Relaxed structures from a DFT study of these cases:
- HfCl4 adsorbed on a full inhibitor layer of (tert-butyl)(dimethylamino)dimethylsilane (bound by SiMe2(tBu)(NMe2) → SiC8H20N* + ½ H2; 2.0 per nm²) on bare W(110)
- the reaction [C8H20NSi]* + HfCl4 → Cl* + [C8H20NSi]HfCl3* at a full inhibitor layer of (tert-butyl)(dimethylamino)dimethylsilane (bound by SiMe2(tBu)(NMe2) → SiC8H20N* + ½ H2; 2.0 per nm²) on bare W(110)
- the reaction HfCl4 → HfCl3* + Cl* at a full inhibitor layer of (tert-butyl)(dimethylamino)dimethylsilane (bound by SiMe2(tBu)(NMe2) → SiC8H20N* + ½ H2; 2.0 per nm²) on bare W(110)
- HfCl4 adsorbed on a full inhibitor layer of (tert-butyl)(dimethylamino)dimethylsilane (bound by SiMe2(tBu)(NMe2) → SiC8H20N* + ½ H2; 2.0 per nm²), less one molecule per cell, on bare W(110)
- the reaction HfCl4 → HfCl3* + Cl* at a full inhibitor layer of (tert-butyl)(dimethylamino)dimethylsilane (bound by SiMe2(tBu)(NMe2) → SiC8H20N* + ½ H2; 2.0 per nm²), less one molecule per cell, on bare W(110)

They can include metastable forms and reference structures, such as a clean host or a free molecule. Learned potentials proposed many of the starting structures, and made any amorphous part.

A slab (C24Cl4H60HfN3Si3W84), relaxed in r2SCAN+rVV10 with the first 42 atoms held:
179
Lattice="12.9382 0 0 -5.9863 11.47 0 0 0 30" pbc="T T F"
W 3.862 0.273 6
W 11.586 0.819 6
W 6.373 1.365 6
W 1.159 1.912 6
W 8.883 2.458 6
W 3.669 3.004 6
W -1.545 3.55 6
W 6.179 4.096 6
W 0.965 4.643 6
W 8.69 5.189 6
W 3.476 5.735 6
W -1.738 6.281 6
W 5.986 6.827 6
W 0.772 7.374 6
W 8.497 7.92 6
W 3.283 8.466 6
W -1.931 9.012 6
W 5.793 9.558 6
W 0.579 10.104 6
W -4.635 10.651 6
W 3.09 11.197 6
W 0 0 8.235
W 7.724 0.546 8.235
W 2.51 1.092 8.235
W 10.235 1.639 8.235
W 5.021 2.185 8.235
W -0.193 2.731 8.235
W 7.531 3.277 8.235
W 2.317 3.823 8.235
W 10.042 4.37 8.235
W 4.828 4.916 8.235
W -0.386 5.462 8.235
W 7.338 6.008 8.235
W 2.124 6.554 8.235
W -3.09 7.101 8.235
W 4.635 7.647 8.235
W -0.579 8.193 8.235
W 7.145 8.739 8.235
W 1.931 9.285 8.235
W -3.283 9.832 8.235
W 4.441 10.378 8.235
W -0.772 10.924 8.235
W 3.862 0.262 10.482
W 11.6 0.837 10.476
W 6.365 1.349 10.476
W 1.158 1.916 10.463
W 8.891 2.47 10.474
W 3.665 2.996 10.479
W -1.544 3.561 10.485
W 6.187 4.088 10.451
W 0.961 4.641 10.477
W 8.684 5.192 10.467
W 3.486 5.747 10.477
W -1.755 6.275 10.477
W 5.969 6.82 10.489
W 0.753 7.372 10.453
W 8.502 7.927 10.468
W 3.284 8.448 10.491
W -1.917 9.02 10.475
W 5.784 9.543 10.477
W 0.586 10.102 10.471
W -4.629 10.662 10.472
W 3.091 11.194 10.469
W 12.909 0.016 12.599
W 7.743 0.554 12.62
W 10.233 1.667 12.617
W 5.005 2.174 12.622
W 7.499 3.283 12.61
W 2.311 3.739 12.583
W 7.315 6.018 12.591
W 2.157 6.545 12.649
W -3.1 7.121 12.615
W -0.552 8.169 12.613
W 7.141 8.732 12.603
W 1.957 9.273 12.601
W 4.432 10.389 12.61
W 2.538 1.051 12.711
W -0.231 2.76 12.724
W 10.003 4.365 12.73
W 4.818 4.934 12.671
W -0.331 5.454 12.653
W -3.318 9.835 12.651
W -0.739 10.923 12.733
W 4.624 7.653 12.846
C 3.714 6.18 14.413
C -0.108 4.037 14.628
H 4.154 5.139 14.627
H 2.58 5.969 14.551
C -3.579 11.281 14.616
H -0.16 5.185 14.669
H -3.499 10.134 14.666
H 9.09 6.399 14.994
H -0.022 8.801 14.993
H 7.207 8.906 15.005
H 0.865 3.88 15.12
N 9.95 4.475 15.142
N -0.73 10.793 15.134
H -4.554 11.416 15.111
H 10.415 1.384 15.242
H 4.982 2.413 15.164
H 7.845 4.369 15.229
H 5.555 10.516 15.188
H -2.095 6.399 15.283
H -1.76 8.943 15.33
H 1.38 10.8 15.257
H 6.627 0.929 15.377
H 8.657 2.802 15.368
H 6.869 7.202 15.401
N 5.18 8.466 15.393
C -3.03 5.9 15.542
H 2.126 8.725 15.55
H 3.859 10.125 15.493
C 6.598 8.228 15.64
C -0.784 9.373 15.552
C 8.709 3.85 15.663
C 0.532 11.355 15.675
Si 3.816 0.242 15.764
Si -1.506 3.632 15.794
C 4.883 9.856 15.753
C 4.306 2.038 15.945
H 3.408 2.659 15.889
Si 4.027 7.232 15.924
C 11.028 1.824 16.039
H 11.962 1.255 16.055
H 5.703 4.711 16.226
C 2.461 8.122 16.397
H 9.709 6.013 16.615
H 1.659 7.417 16.62
H -0.555 9.262 16.619
H 6.876 8.456 16.68
H 8.649 3.931 16.757
H 0.383 5.761 16.821
H 5.045 10.041 16.824
H 0.563 11.275 16.767
H 4.795 2.222 16.908
H 3.099 4.658 16.914
H -4.192 9.743 16.931
H 10.504 1.658 16.986
H 6.733 5.886 17.049
C 5.816 5.303 17.14
H 1.436 0.792 17.317
H 0.913 3.276 17.348
H -1.158 6.461 17.325
H 2.592 8.781 17.258
C 4.596 6.187 17.419
H -2.676 8.973 17.409
C -1.033 4.274 17.557
C -0.427 5.683 17.55
C -3.351 9.802 17.625
C -2.66 11.17 17.555
C 3.407 5.273 17.765
C 2.293 0.75 17.996
C 0.068 3.314 18.041
H 5.961 4.601 17.971
H 2.72 1.753 18.06
H 2.538 5.841 18.103
H -0.3 2.295 18.176
H 9.979 4.95 18.376
H 5.737 7.752 18.445
H -0.778 10.403 18.393
H -0.004 5.909 18.538
H 5.017 0.68 18.559
H 10.298 3.231 18.626
C -2.174 4.219 18.58
H 3.689 4.588 18.574
C 4.887 7.09 18.624
H -3.748 9.643 18.636
C -1.506 11.198 18.566
Cl 8.631 0.058 18.657
H 4.024 7.71 18.886
H 1.906 0.495 18.989
H 0.457 3.654 19.009
Cl 6.237 10.63 19.4
H 5.126 6.481 19.505
H -1.783 4.437 19.582
H -1.903 11.057 19.579
Hf 4.201 11.189 20.332
Cl 10.437 1.656 21.553
Cl 3.479 9.473 21.689

A slab (C24Cl4H60HfN3Si3W84), relaxed in r2SCAN+rVV10 with the first 42 atoms held:
179
Lattice="12.9382 0 0 -5.9863 11.47 0 0 0 30" pbc="T T F"
W 3.862 0.273 6
W 11.586 0.819 6
W 6.373 1.365 6
W 1.159 1.912 6
W 8.883 2.458 6
W 3.669 3.004 6
W -1.545 3.55 6
W 6.179 4.096 6
W 0.965 4.643 6
W 8.69 5.189 6
W 3.476 5.735 6
W -1.738 6.281 6
W 5.986 6.827 6
W 0.772 7.374 6
W 8.497 7.92 6
W 3.283 8.466 6
W -1.931 9.012 6
W 5.793 9.558 6
W 0.579 10.104 6
W -4.635 10.651 6
W 3.09 11.197 6
W 0 0 8.235
W 7.724 0.546 8.235
W 2.51 1.092 8.235
W 10.235 1.639 8.235
W 5.021 2.185 8.235
W -0.193 2.731 8.235
W 7.531 3.277 8.235
W 2.317 3.823 8.235
W 10.042 4.37 8.235
W 4.828 4.916 8.235
W -0.386 5.462 8.235
W 7.338 6.008 8.235
W 2.124 6.554 8.235
W -3.09 7.101 8.235
W 4.635 7.647 8.235
W -0.579 8.193 8.235
W 7.145 8.739 8.235
W 1.931 9.285 8.235
W -3.283 9.832 8.235
W 4.441 10.378 8.235
W -0.772 10.924 8.235
W 3.863 0.26 10.48
W 11.598 0.834 10.484
W 6.362 1.35 10.476
W 1.156 1.909 10.464
W 8.89 2.47 10.473
W 3.664 2.997 10.478
W -1.544 3.559 10.486
W 6.183 4.088 10.455
W 0.96 4.64 10.48
W 8.684 5.19 10.466
W 3.478 5.739 10.472
W -1.751 6.273 10.476
W 5.978 6.82 10.474
W 0.758 7.371 10.461
W 8.505 7.926 10.463
W 3.281 8.458 10.481
W -1.915 9.018 10.473
W 5.791 9.552 10.47
W 0.586 10.103 10.474
W -4.631 10.661 10.474
W 3.089 11.197 10.468
W 12.906 0.006 12.622
W 7.747 0.554 12.619
W 10.235 1.659 12.625
W 5 2.174 12.621
W 7.496 3.285 12.615
W 2.319 3.755 12.594
W 7.308 6.029 12.583
W -3.1 7.126 12.614
W -0.544 8.171 12.615
W 7.122 8.725 12.615
W 1.963 9.274 12.61
W -3.322 9.828 12.64
W 4.44 10.371 12.628
W 2.534 1.059 12.7
W -0.229 2.757 12.729
W 9.994 4.364 12.721
W 4.802 4.923 12.671
W -0.325 5.455 12.654
W 2.16 6.535 12.666
W 4.631 7.661 12.716
W -0.743 10.925 12.741
C 3.876 6.398 14.421
C -0.139 4.031 14.626
H 4.305 5.356 14.646
H 2.752 6.205 14.612
H -3.538 10.122 14.639
C -3.636 11.268 14.579
H -0.137 5.181 14.661
H 9.132 6.478 14.883
H 0.829 3.849 15.119
N 9.931 4.53 15.11
H 0.011 8.852 15.062
N -0.781 10.813 15.148
H -4.615 11.383 15.071
H 4.883 2.438 15.194
H 7.822 4.486 15.218
H 10.347 1.446 15.305
H -2.059 6.428 15.252
H 7.529 8.462 15.26
H -1.748 8.926 15.314
H 1.325 10.871 15.291
H 6.535 0.981 15.431
H 8.593 2.896 15.361
C -3.021 5.964 15.473
H 6.892 6.841 15.543
H 6.086 10.354 15.506
C 8.676 3.946 15.646
H 2.596 9.149 15.591
C -0.799 9.394 15.578
C 0.463 11.401 15.707
Si 3.738 0.246 15.753
Si -1.544 3.687 15.805
H 3.302 2.653 15.907
C 6.909 7.856 15.949
C 4.204 2.04 15.96
Si 4.205 7.353 16.046
N 5.577 8.392 16.044
C 10.952 1.895 16.102
H 11.867 1.301 16.157
H 5.571 4.61 16.279
H 1.788 7.776 16.344
C 5.567 9.809 16.313
C 2.691 8.39 16.374
H 4.55 10.2 16.357
H 9.666 6.111 16.531
H 2.883 4.736 16.611
H 8.63 4.034 16.739
H 0.238 5.958 16.721
H -0.621 9.303 16.656
H -4.272 9.718 16.832
H 0.485 11.303 16.799
H 4.678 2.21 16.932
H 7.429 7.838 16.921
H 10.406 1.774 17.042
H 1.29 0.763 17.189
H 0.894 3.43 17.341
C 5.588 5.112 17.252
H 2.73 8.894 17.342
H 6.069 10.044 17.264
H 6.547 5.623 17.352
H -1.287 6.577 17.36
H -2.761 8.972 17.359
C -1.073 4.397 17.541
C -0.511 5.826 17.507
C 4.406 6.068 17.451
C -2.801 11.166 17.522
C 3.12 5.244 17.551
C -3.461 9.785 17.557
H 2.264 5.865 17.82
C 2.105 0.72 17.919
H 2.508 1.728 18.031
C 0.05 3.465 18.034
H 5.558 4.329 18.021
H -0.305 2.444 18.185
H 3.22 4.469 18.322
H 9.925 5.036 18.357
H -0.934 10.45 18.423
H -0.024 6.051 18.464
H -3.895 9.607 18.55
H 4.798 0.72 18.603
Cl 7.713 1.794 18.554
C -2.203 4.337 18.576
C -1.692 11.22 18.578
H 10.302 3.337 18.652
H 5.512 7.458 18.727
C 4.615 6.833 18.765
H 1.663 0.432 18.881
H 0.434 3.827 18.995
H 3.765 7.479 19.001
Cl 10.877 0.1 19.635
H -1.81 4.597 19.567
H 4.732 6.128 19.598
H -2.123 11.051 19.574
Cl 1.606 9.735 19.889
Hf 8.627 0.317 20.071
Cl 8.329 1.138 22.199

A slab (C24H60N3Si3W84), relaxed in r2SCAN+rVV10 with the first 42 atoms held:
174
Lattice="12.9382 0 0 -5.9863 11.47 0 0 0 27.5" pbc="T T F"
W 3.862 0.273 6
W 11.586 0.819 6
W 6.373 1.365 6
W 1.159 1.912 6
W 8.883 2.458 6
W 3.669 3.004 6
W -1.545 3.55 6
W 6.179 4.096 6
W 0.965 4.643 6
W 8.69 5.189 6
W 3.476 5.735 6
W -1.738 6.281 6
W 5.986 6.827 6
W 0.772 7.374 6
W 8.497 7.92 6
W 3.283 8.466 6
W -1.931 9.012 6
W 5.793 9.558 6
W 0.579 10.104 6
W -4.635 10.651 6
W 3.09 11.197 6
W 0 0 8.235
W 7.724 0.546 8.235
W 2.51 1.092 8.235
W 10.235 1.639 8.235
W 5.021 2.185 8.235
W -0.193 2.731 8.235
W 7.531 3.277 8.235
W 2.317 3.823 8.235
W 10.042 4.37 8.235
W 4.828 4.916 8.235
W -0.386 5.462 8.235
W 7.338 6.008 8.235
W 2.124 6.554 8.235
W -3.09 7.101 8.235
W 4.635 7.647 8.235
W -0.579 8.193 8.235
W 7.145 8.739 8.235
W 1.931 9.285 8.235
W -3.283 9.832 8.235
W 4.441 10.378 8.235
W -0.772 10.924 8.235
W 3.862 0.261 10.482
W 11.598 0.834 10.483
W 6.362 1.349 10.475
W 1.157 1.908 10.466
W 8.89 2.47 10.473
W 3.663 2.997 10.479
W -1.544 3.558 10.486
W 6.182 4.088 10.455
W 0.96 4.639 10.48
W 8.685 5.191 10.467
W 3.479 5.74 10.472
W -1.753 6.272 10.478
W 5.978 6.821 10.475
W 0.757 7.369 10.463
W 8.505 7.927 10.465
W 3.281 8.458 10.481
W -1.915 9.018 10.476
W 5.792 9.552 10.47
W 0.585 10.102 10.474
W -4.631 10.661 10.476
W 3.09 11.197 10.465
W 12.905 0.008 12.622
W 7.747 0.551 12.617
W 10.236 1.655 12.624
W 5 2.177 12.621
W 7.496 3.285 12.613
W 2.319 3.76 12.595
W 7.31 6.026 12.583
W -3.099 7.123 12.619
W -0.548 8.171 12.618
W 7.123 8.726 12.62
W 1.961 9.278 12.607
W -3.32 9.829 12.644
W 4.44 10.372 12.629
W 2.534 1.058 12.704
W -0.23 2.757 12.727
W 9.995 4.36 12.722
W 4.801 4.924 12.672
W -0.326 5.453 12.657
W 2.158 6.536 12.667
W 4.63 7.661 12.713
W -0.74 10.925 12.74
C 3.879 6.408 14.426
C -0.138 4.029 14.628
H 4.306 5.363 14.645
H 2.754 6.213 14.614
H -3.52 10.117 14.649
C -3.614 11.263 14.591
H -0.144 5.179 14.663
H 9.124 6.461 14.881
H 0.829 3.853 15.125
N 9.925 4.514 15.11
H 0.061 8.873 15.058
N -0.749 10.826 15.146
H -4.591 11.383 15.085
H 4.887 2.447 15.177
H 7.816 4.458 15.218
H 10.362 1.423 15.28
H 8.596 2.873 15.343
H -2.07 6.414 15.26
H 7.496 8.49 15.263
H -1.698 8.931 15.316
H 1.358 10.9 15.281
H 6.555 1.007 15.389
C -3.031 5.947 15.476
C 8.672 3.919 15.641
H 6.889 6.86 15.555
H 2.576 9.122 15.628
C -0.753 9.408 15.576
H 6.065 10.353 15.564
C 0.493 11.433 15.691
Si 3.765 0.247 15.753
Si -1.547 3.67 15.798
C 4.216 2.046 15.947
H 3.307 2.648 15.892
C 6.902 7.873 15.965
H 11.89 1.291 16.116
C 10.965 1.872 16.079
Si 4.202 7.342 16.066
N 5.567 8.39 16.1
H 5.575 4.596 16.252
H 1.784 7.736 16.374
C 2.679 8.362 16.408
C 5.543 9.808 16.369
H 4.523 10.189 16.402
H 9.65 6.092 16.533
H 2.886 4.705 16.588
H 8.625 3.996 16.735
H 0.237 5.924 16.732
H -0.572 9.318 16.654
H 0.523 11.359 16.786
H 4.69 2.228 16.916
H 7.449 7.857 16.923
H -4.227 9.722 16.86
H 10.427 1.726 17.021
H 1.347 0.779 17.215
C 5.595 5.086 17.23
H 6.548 5.606 17.33
H 6.037 10.048 17.324
H 0.875 3.392 17.355
C 4.406 6.029 17.449
H -1.29 6.55 17.361
H 2.714 8.863 17.379
H -2.711 8.976 17.371
C -1.086 4.369 17.542
C 3.123 5.2 17.536
C -0.517 5.795 17.514
C -2.748 11.172 17.532
C -3.408 9.791 17.576
H 2.266 5.814 17.815
C 2.165 0.727 17.94
C 0.028 3.432 18.043
H 5.578 4.294 17.992
H 2.574 1.732 18.055
H -0.332 2.412 18.194
H 3.225 4.414 18.295
H 9.911 5.026 18.339
H -0.873 10.453 18.42
H -0.035 6.018 18.474
H 4.87 0.725 18.587
H 10.269 3.323 18.648
C -2.227 4.319 18.567
H -3.831 9.615 18.574
C -1.626 11.228 18.575
C 4.614 6.765 18.779
H 5.512 7.387 18.755
H 1.726 0.437 18.903
H 0.41 3.793 19.006
H 3.766 7.408 19.028
H -1.84 4.582 19.56
H 4.728 6.042 19.596
H -2.046 11.071 19.576

A slab (C24H60N3Si3W84), relaxed in r2SCAN+rVV10 with the first 42 atoms held:
174
Lattice="12.9382 0 0 -5.9863 11.47 0 0 0 27.5" pbc="T T F"
W 3.862 0.273 6
W 11.586 0.819 6
W 6.373 1.365 6
W 1.159 1.912 6
W 8.883 2.458 6
W 3.669 3.004 6
W -1.545 3.55 6
W 6.179 4.096 6
W 0.965 4.643 6
W 8.69 5.189 6
W 3.476 5.735 6
W -1.738 6.281 6
W 5.986 6.827 6
W 0.772 7.374 6
W 8.497 7.92 6
W 3.283 8.466 6
W -1.931 9.012 6
W 5.793 9.558 6
W 0.579 10.104 6
W -4.635 10.651 6
W 3.09 11.197 6
W 0 0 8.235
W 7.724 0.546 8.235
W 2.51 1.092 8.235
W 10.235 1.639 8.235
W 5.021 2.185 8.235
W -0.193 2.731 8.235
W 7.531 3.277 8.235
W 2.317 3.823 8.235
W 10.042 4.37 8.235
W 4.828 4.916 8.235
W -0.386 5.462 8.235
W 7.338 6.008 8.235
W 2.124 6.554 8.235
W -3.09 7.101 8.235
W 4.635 7.647 8.235
W -0.579 8.193 8.235
W 7.145 8.739 8.235
W 1.931 9.285 8.235
W -3.283 9.832 8.235
W 4.441 10.378 8.235
W -0.772 10.924 8.235
W 3.862 0.261 10.482
W 11.598 0.834 10.483
W 6.362 1.35 10.476
W 1.156 1.909 10.465
W 8.89 2.47 10.474
W 3.664 2.997 10.48
W -1.545 3.558 10.485
W 6.182 4.088 10.455
W 0.961 4.639 10.48
W 8.685 5.191 10.467
W 3.479 5.739 10.472
W -1.753 6.272 10.478
W 5.978 6.821 10.476
W 0.757 7.369 10.462
W 8.505 7.927 10.466
W 3.282 8.457 10.481
W -1.915 9.018 10.476
W 5.791 9.552 10.47
W 0.585 10.102 10.473
W -4.631 10.661 10.477
W 3.09 11.197 10.466
W 12.904 0.008 12.62
W 7.748 0.552 12.618
W 10.235 1.656 12.623
W 5.001 2.177 12.622
W 7.497 3.285 12.614
W 2.319 3.758 12.596
W 7.311 6.027 12.583
W -3.099 7.124 12.617
W -0.547 8.17 12.618
W 7.124 8.726 12.621
W 1.962 9.276 12.606
W -3.32 9.829 12.645
W 4.44 10.372 12.629
W 2.534 1.056 12.705
W -0.229 2.757 12.726
W 9.996 4.362 12.724
W 4.802 4.925 12.671
W -0.326 5.454 12.656
W 2.158 6.535 12.666
W 4.63 7.661 12.714
W -0.739 10.924 12.738
C 3.873 6.406 14.424
C -0.133 4.029 14.626
H 4.303 5.363 14.644
H 2.749 6.208 14.61
C -3.603 11.262 14.596
H -0.146 5.18 14.662
H -3.504 10.117 14.653
H 9.114 6.451 14.907
H 0.836 3.857 15.122
N 9.929 4.509 15.115
H 0.059 8.865 15.054
N -0.738 10.824 15.144
H -4.579 11.38 15.092
H 4.913 2.444 15.163
H 7.821 4.446 15.222
H 7.449 8.576 15.237
H 10.371 1.419 15.287
H 8.605 2.862 15.341
H -2.078 6.414 15.265
H -1.697 8.935 15.324
H 1.37 10.892 15.267
H 6.573 1 15.38
C -3.034 5.94 15.49
H 6.892 6.93 15.546
H 5.958 10.395 15.512
C 8.679 3.907 15.643
H 2.517 9.087 15.642
C -0.747 9.407 15.577
C 0.509 11.427 15.683
Si 3.78 0.25 15.752
Si -1.539 3.668 15.799
C 4.237 2.049 15.933
H 3.331 2.656 15.873
C 6.877 7.945 15.948
H 11.903 1.29 16.116
C 10.977 1.87 16.082
Si 4.191 7.345 16.063
N 5.53 8.426 16.089
H 5.601 4.616 16.226
C 5.472 9.846 16.337
H 1.767 7.684 16.396
C 2.648 8.329 16.42
H 4.443 10.199 16.395
H 2.909 4.706 16.596
H 9.661 6.076 16.551
H 8.63 3.98 16.737
H 0.26 5.913 16.739
H -0.559 9.318 16.654
H 0.546 11.352 16.777
H 4.711 2.235 16.902
H 7.432 7.955 16.901
H -4.208 9.734 16.881
H 10.445 1.725 17.028
H 1.366 0.784 17.224
C 5.631 5.107 17.203
H 0.89 3.391 17.344
H 6.579 5.641 17.285
H 5.985 10.115 17.275
C 4.434 6.035 17.441
H -1.269 6.547 17.354
H 2.683 8.831 17.39
H -2.69 8.989 17.385
C -1.072 4.364 17.542
C 3.162 5.189 17.545
C -0.501 5.79 17.514
C -2.724 11.186 17.536
C -3.385 9.805 17.592
C 2.19 0.743 17.943
H 2.305 5.791 17.852
H 2.597 1.751 18.043
C 0.046 3.427 18.036
H 5.64 4.316 17.965
H -0.312 2.406 18.185
H 3.29 4.394 18.291
H 9.929 5.017 18.351
H -0.846 10.469 18.418
H -0.025 6.013 18.478
H 4.901 0.743 18.576
H 10.289 3.313 18.649
C -2.208 4.31 18.572
H -3.801 9.634 18.592
C -1.597 11.247 18.573
H 5.544 7.403 18.733
C 4.652 6.772 18.768
H 1.761 0.463 18.913
H 0.431 3.786 18.998
H 3.801 7.407 19.027
H -1.817 4.568 19.564
H 4.782 6.051 19.584
H -2.013 11.097 19.577

A slab (C24Cl4H60HfN3Si3W84), relaxed in r2SCAN+rVV10 with the first 42 atoms held:
179
Lattice="12.9382 0 0 -5.9863 11.47 0 0 0 30" pbc="T T F"
W 3.862 0.273 6
W 11.586 0.819 6
W 6.373 1.365 6
W 1.159 1.912 6
W 8.883 2.458 6
W 3.669 3.004 6
W -1.545 3.55 6
W 6.179 4.096 6
W 0.965 4.643 6
W 8.69 5.189 6
W 3.476 5.735 6
W -1.738 6.281 6
W 5.986 6.827 6
W 0.772 7.374 6
W 8.497 7.92 6
W 3.283 8.466 6
W -1.931 9.012 6
W 5.793 9.558 6
W 0.579 10.104 6
W -4.635 10.651 6
W 3.09 11.197 6
W 0 0 8.235
W 7.724 0.546 8.235
W 2.51 1.092 8.235
W 10.235 1.639 8.235
W 5.021 2.185 8.235
W -0.193 2.731 8.235
W 7.531 3.277 8.235
W 2.317 3.823 8.235
W 10.042 4.37 8.235
W 4.828 4.916 8.235
W -0.386 5.462 8.235
W 7.338 6.008 8.235
W 2.124 6.554 8.235
W -3.09 7.101 8.235
W 4.635 7.647 8.235
W -0.579 8.193 8.235
W 7.145 8.739 8.235
W 1.931 9.285 8.235
W -3.283 9.832 8.235
W 4.441 10.378 8.235
W -0.772 10.924 8.235
W 3.855 0.262 10.484
W 11.583 0.818 10.468
W 6.369 1.353 10.468
W 1.161 1.92 10.458
W 8.893 2.487 10.477
W 3.682 2.994 10.464
W -1.541 3.567 10.465
W 6.181 4.096 10.471
W 0.962 4.654 10.467
W 8.678 5.203 10.458
W 3.478 5.732 10.496
W -1.759 6.265 10.485
W 5.967 6.828 10.498
W 0.763 7.374 10.455
W 8.499 7.923 10.473
W 3.28 8.468 10.484
W -1.929 9.016 10.482
W 5.778 9.543 10.492
W 0.583 10.107 10.45
W -4.638 10.641 10.486
W 3.092 11.204 10.46
W 12.911 0.005 12.588
W 7.736 0.558 12.597
W 10.239 1.671 12.586
W 5.028 2.146 12.612
W -0.157 2.713 12.594
W 7.553 3.276 12.602
W 2.383 3.785 12.635
W -0.389 5.458 12.619
W 7.364 5.979 12.59
W -3.117 7.118 12.634
W -0.584 8.222 12.575
W 1.97 9.306 12.585
W 2.57 1.005 12.702
W 4.847 4.88 12.736
W 2.103 6.598 12.692
W 7.086 8.73 12.675
W -3.361 9.828 12.685
W 4.425 10.421 12.735
W -0.735 10.904 12.702
W 10.076 4.365 12.814
W 4.61 7.657 12.779
H 12.39 0.711 14.648
C 5.736 8.171 14.706
H 6.724 8.743 14.73
C -3.436 11.316 14.667
H -3.473 10.18 14.759
H 5.129 2.399 14.894
Cl 1.355 3.105 14.889
C 10.627 4.111 14.949
Cl 0.613 6.311 14.901
Hf 2.905 5.197 15.038
H -2.822 6.67 15.036
H 0.022 8.794 14.953
H 10.121 1.35 15.147
H 11.161 3.16 15.088
H 2.324 8.746 15.136
H 1.418 10.653 15.096
N -0.651 10.777 15.086
N 4.829 10.825 15.086
H 1.618 0.122 15.164
H 6.786 0.848 15.156
H -1.514 4.845 15.154
H 6.013 7.23 15.183
H 6.934 10.537 15.221
Cl 5.321 5.037 15.295
C 6.192 11.322 15.337
H 8.886 0.129 15.42
H -1.701 8.951 15.376
H 7.821 2.764 15.48
H 8.775 7.729 15.538
C -0.71 9.373 15.533
C 0.651 11.301 15.523
C 9.913 0.382 15.624
Si 3.983 0.287 15.766
C 4.597 2.033 15.789
C -3.461 6.962 15.892
Si 4.684 9.195 15.875
H 3.765 2.71 15.978
C 2.89 8.725 16.068
H 12.275 0.279 16.342
Si 9.532 4.255 16.443
N 8.774 5.816 16.406
C 8.152 2.989 16.503
H 2.823 7.702 16.456
H 5.312 2.181 16.603
H -2.793 7.432 16.63
H -0.428 9.277 16.589
H 0.756 11.298 16.617
H 10.059 0.512 16.699
H 2.4 9.357 16.814
H 8.449 2.053 16.981
H 7.286 3.371 17.047
H 7.058 6.833 17.021
H -0.566 3.154 17.07
H 7.366 8.837 17.118
H -3.64 9.665 17.125
H 1.591 0.818 17.324
H -0.937 5.67 17.38
C 7.83 6.185 17.437
Cl 2.603 5.056 17.472
H 5.1 6.993 17.598
C -2.396 11.4 17.614
H 11.178 1.993 17.676
C 5.284 9.211 17.709
H 7.329 5.307 17.845
H 7.084 10.444 17.774
H 2.793 1.97 17.904
C -1.28 2.955 17.874
H -2.103 9.249 17.879
C 6.795 9.397 17.858
C -2.911 9.982 17.87
C 2.468 0.929 17.968
C 10.63 4.081 18.018
C -1.548 5.395 18.245
H 8.301 6.729 18.273
C 4.873 7.828 18.265
H -0.416 10.926 18.428
H 4.973 11.274 18.4
H 5.188 1.186 18.468
H -2.229 6.222 18.462
H 3.803 7.781 18.471
H 3.516 10.268 18.503
C 4.766 0.184 18.567
C 4.605 10.265 18.598
H -0.704 2.847 18.802
H 7.124 9.054 18.845
H -3.401 9.932 18.849
H 2.138 0.753 18.999
H -0.864 5.294 19.096
H 9.236 2.839 19.166
H 5.399 7.644 19.208
C 9.764 3.793 19.251
H 9.018 4.572 19.424
H 4.421 0.081 19.603
H 4.835 10.047 19.648
H 10.394 3.739 20.148
